Computed values

ωB97M-V//ωB97X-D3(BJ) run on TaCl₂Br⁺ → TaClBr⁺ + Cl (gas phase) (remark: not checked against measurements) finished: dissociation energy at 0 K = 4.99 eV
HISS run on Si dangling bond (backed by two O and one Si) with added H near the interface of SiO2 on Si(001) (model 2), 0.9 Å into the amorphous SiO2 from interface 1 (remark: one site in one model; shallow levels aren't counted; a lower structure may be missing) finished: stable charge across the gap of Si = 0.00 e
ωB97X-D3(BJ) run on gaseous SiEt(OMe)2, name: ethyldimethoxosilicon finished: Hirshfeld charge on the Si atom = 0.35 e, Hirshfeld charge on the ethyl ligand = -0.06 e, least positive Hirshfeld charge on one methoxo ligand = -0.15 e, most positive Hirshfeld charge on one methoxo ligand = -0.14 e, Hirshfeld spin population on the Si atom = 0.69, Hirshfeld spin population on the ethyl ligand = 0.12
r²SCAN+rVV10 run on SiH3(NEt2) adsorbed on bare NiSi(010), in the setting Pnma, whose b is the shortest axis, coverage 0.89 per nm², intact (remark: the thin slab distorts; the surface is metastable, as it has a lower form) finished: net Bader charge on the adsorbate = -0.23 e, work function change on adsorption = -1.19 eV
HSE06 on r²SCAN geometries run on amorphous indium gallium oxide with an atomic In:Ga ratio of 3:1, O atom (bonded to 3 In and 1 Ga; 2.91 Å from the defect) (the lower in coupling of 2 such) at an O vacancy holding one H (charge +1; as H on metal; the missing O was bonded to 3 In and 1 Ga; nearest metals In at 2.0 Å, In at 2.2 Å, In at 2.3 Å, Ga at 2.9 Å and In at 3.7 Å) (remark: such values missed their lab check; a learned potential made the glass) finished: quadrupole coupling C_Q of ¹⁷O = 2.73 MHz
HSE06 run on tetragonal ordered Ge₀.₂₅Si₀.₇₅ in P4̄m2, no. 115, nickel atom occupying a germanium lattice site, an ordered alloy finished: distance from the Ni atom to its nearest neighbour, Si (charge 0) = 2.24 Å, displacement of the Ni atom from the lattice site (charge 0) = 0.06 Å, distance from the Ni atom to its nearest neighbour, Si (charge -1) = 2.23 Å, displacement of the Ni atom from the lattice site (charge -1) = 0.04 Å
r²SCAN+rVV10 run on c-CeO₂(111) (fluorite, Fm-3m, free-standing slab, 5 cation layers), with 7 H2O taken up on each face per 51 Å² cell (remark: not checked against measurements) finished: change from the bulk in the spacing between cation layers 1 and 2 (counted from the surface, mean of both faces) = 0.2 %, change from the bulk in the spacing between cation layers 2 and 3 (counted from the surface, mean of both faces) = 0.1 %
r²SCAN+rVV10 run on amorphous-phase SiO₂, one Cl2 molecule, at one cell's lowest site, centred 3.02 Å from the nearest atom of the undisturbed glass, closest contact Cl to O 2.52 Å (remark: not checked against measurements; a learned potential made the glass) finished: solution energy (from the free gas, negative if bound) = -0.36 eV, zero-point correction to the solution energy = 0.03 eV
r²SCAN+rVV10 run on antipolar orthorhombic (Pbca) Hf0.5Zr0.5O2 with Nb on 6.25% of the cation sites and N on 3.12% of the anion sites, stress-free, one quasi-random Hf15Zr15Nb2O62N2 cell (remark: not checked against measurements) finished: energy relative to the polar Pca21 phase = -14.8 meV per formula unit
r2SCAN run on amorphous oxide with a metal composition of In:Ga:Zn = 1:1:4, Zn atom (bonded to 3 O; to 4 O without the defect; 2.29 Å from the defect) at an O vacancy (charge +2; the missing O was bonded to 1 Ga and 3 Zn; nearest metals Zn at 1.8 Å, Zn at 2.3 Å, Zn at 2.3 Å, Ga at 2.3 Å and Ga at 3.2 Å) (remark: such values missed their lab check; a learned potential made the glass; includes a lasting rearrangement of the glass) finished: quadrupole coupling C_Q of ⁶⁷Zn = 51.8 MHz, field-gradient asymmetry η = 0.34
r2SCAN run on monoclinic HfO₂ in P2₁/c, no. 14, pair made of a vacancy on the oxygen sublattice and a niobium atom occupying a hafnium lattice site, on the O site with 3 Hf neighbours at a mean 2.08 Å, net spin 1 μB at charge -2 and 2 μB at charge -3, in a metastable form at charge -2 (remark: the spin is unsure; from an extrapolated curve; such values missed their lab check) finished: relaxation energy (charge -3, from the geometry of charge -2) = 0.80 eV, Huang Rhys factor (charge -3, from the geometry of charge -2) = 26
r²SCAN on HSE06 geometries run on wurtzite AlN in P63mc, interstitial C, charge 0, spin 1, about Cs symmetry, nucleus: N with 4 Al at 1.88 to 1.92 Å, 2.9 Å from the atom with the most spin (remark: the ground state is unsure) finished: quadrupole coupling eQVzz/h of ¹⁴N = 0.14 MHz, net spin on the atom (in its Voronoi cell) = 0.048 electrons
r2SCAN run on hexagonal SiC in P6₃mc, no. 186, (0001) cleavage through a layer of interstitial H, 4H polytype, 24.4 H per nm² or 2 per primitive cell of the plane, neutral cell, cut between atomic planes 1.89 Å apart, with Si outermost on one side and C on the other (remark: not checked against measurements; may depend on the slab's thickness; the guests by themselves already part the crystal) finished: change in the relaxed work of separation per H atom (its segregation energy from the crystal to the new surface, negative if it embrittles) = -1.77 eV, relative change in the relaxed work of separation (from the pure crystal's) = -98.9 %, relaxed work of separation (both faces together) = 0.080 J/m²
r²SCAN + spin-orbit coupling run on tetragonal RhPb₂ in I4/mcm, no. 140, r2SCAN structure finished: product ρλ of resistivity and mean free path (constant mean free path, along a) = 18.2 ×10⁻¹⁶ Ω m², product ρλ of resistivity and mean free path (constant mean free path, along c) = 21.8 ×10⁻¹⁶ Ω m², product ρλ of resistivity and mean free path (constant mean free path, from the conductivity's mean over directions) = 19.3 ×10⁻¹⁶ Ω m²
HSE06 (partly with r²SCAN force constants) + T-matrix and Boltzmann transport run on monoclinic ZrO2 in P21/c, C on Zr's site, neutral, C relaxed off the site, like an interstitial beside a vacancy, 1e20 defects/cm³ (remark: the same calculation in r2SCAN missed its lab check; the host's anharmonic force constants fit less well than usual) finished: mean phonon-defect scattering rate (1.5 THz) = 8.3 ns⁻¹, mean phonon-defect scattering rate (2 THz) = 28 ns⁻¹, mean phonon-defect scattering rate (3 THz) = 120 ns⁻¹, mean phonon-defect scattering rate (4 THz) = 170 ns⁻¹, mean phonon-defect scattering rate (6 THz) = 210 ns⁻¹, mean phonon-defect scattering rate (8 THz) = 220 ns⁻¹
rev-vdW-DF2 run on SiCl₃F on the Si-terminated PtSi(011) surface (axes b < a < c) finished: F-Si bond length within the adsorbate = 1.59 Å, Si-Cl bond length within the adsorbate = 2.03 Å